Simulation summary

* CsRb3H4Se4 (P1): PBEsol ρ_calc 3.352 g/cm³, mean nearest-neighbour (NN) spacing 2.031 Å, a-axis lattice constant 7.139 Å, unit-cell parameter b 7.141 Å, c-axis length 7.624 Å, average distance d_avg from Cs to the 10 nearest atoms 3.483 Å
* CsKPdI2Cl2 (P2/m): HSE06 ρ_calc 3.647 g/cm³, mean nearest-neighbour (NN) spacing 2.730 Å, a-axis lattice constant 7.460 Å, unit-cell parameter b 4.640 Å, c-axis length 8.122 Å, conventional unit-cell parameter β 102.4 °